Computed values

SnNi in P6_3/mmc, No. 194
functional: MACE-MPA-0 (machine-learned potential)
formation energy: -0.2 eV per atom
expt.: SnNi (phase not stated): formation enthalpy = -62.7 kJ/mol (298 K)

ordered Ta0.5Nb0.5WCN in Pmm2, No. 25, 1:1 superlattice
functional: AM05
remark: doubtful: it includes the strain energy of another functional's geometry
formation energy: -0.7 eV per atom

ordered Zn0.25Cd0.25Hg0.5S0.5Te0.5 in P3m1, No. 156, 2:2 superlattice
functional: PBEsol+D3
remark: doubtful: it includes the strain energy of another functional's geometry
formation energy: -0.3 eV per atom

ordered Cd0.5Hg0.5S in P3m1, No. 156
functional: PBEsol
formation energy: -0.4 eV per atom

ordered Ta0.5Nb0.5As0.5P0.5 in Imm2, No. 44
functional: PBEsol
formation energy: -0.9 eV per atom

ordered Hf0.25Zr0.25Ti0.5Si in Pm, No. 6, 1:1 superlattice
functional: PBE
remark: doubtful: it includes the strain energy of another functional's geometry
formation energy: -0.8 eV per atom

ordered W0.5Mo0.5Se2 in P-6m2, No. 187
functional: LDA
remark: doubtful: it includes the strain energy of another functional's geometry
formation energy: -0.7 eV per atom

RhCo in P4/mmm, No. 123, 1:1 superlattice
functional: PET-OMat-S (machine-learned potential)
formation energy: 0.1 eV per atom

palladium monogermanide in P6_3/mmc, No. 194
functional: WC
remark: doubtful: it includes the strain energy of another functional's geometry
formation energy: -0.4 eV per atom

ordered Hf0.5Zr0.5Ge0.5Si0.5S in Pmm2, No. 25, 1:1 superlattice
functional: PBE
remark: doubtful: it includes the strain energy of another functional's geometry
formation energy: -1.2 eV per atom

AlPt4La2GeSi2 in P4mm, No. 99, 1:1 superlattice
functional: LDA
remark: doubtful: it includes the strain energy of another functional's geometry
formation energy: -1.1 eV per atom

CdPb3Te2Se2 in Cm, No. 8, 1:1 superlattice
functional: LDA
formation energy: -0.4 eV per atom

niobium disulfide, ultrathin sheet
functional: PET-OMAD-S (machine-learned potential)
remark: doubtful: it includes the strain energy of another functional's geometry
formation energy: -1.1 eV per atom

ordered Hf2PtAl0.5Ga0.5 in Pmmm, No. 47, 2:2 superlattice
functional: r²SCAN
formation energy: -0.7 eV per atom

Al2VTaSc2As2 in Pm, No. 6, 1:1 superlattice
functional: PBE
formation energy: -0.4 eV per atom

CdMg3Se4 in Cm
functional: WC
formation energy: -1.1 eV per atom

PbSnSi4Ge6 in Pmm2, No. 25, 2:2 superlattice
functional: optB86b-vdW
remark: doubtful: it includes the strain energy of another functional's geometry
formation energy: 0.1 eV per atom

BAlSbAs in Pm, No. 6, 1:1 superlattice
functional: TPSS
remark: doubtful: it includes the strain energy of another functional's geometry
formation energy: 0.2 eV per atom

MgCdZn2S3Te in Pmm2, 3 + 3 superlattice
functional: PBE+D3(BJ)
remark: doubtful: it includes the strain energy of another functional's geometry
formation energy: -0.8 eV per atom

In2B2N2SbAs in R3m, No. 160, 1:1 superlattice
functional: PET-OMat-S (machine-learned potential)
formation energy: 0.0 eV per atom

A15 PtMo3
functional: SCAN
remark: doubtful: it includes the strain energy of another functional's geometry
formation energy: -0.2 eV per atom

ordered NaBiS1.5Te0.5 in Cm, No. 8
functional: BLYP
remark: doubtful: it includes the strain energy of another functional's geometry
formation energy: -0.7 eV per atom

ordered ZnSe0.5Te0.5 in P3m1, No. 156
functional: PBE
formation energy: -0.6 eV per atom

MoTaAs2 in P2_1/m, No. 11
functional: PET-MAD-S 1.6 (machine-learned potential)
formation energy: -0.4 eV per atom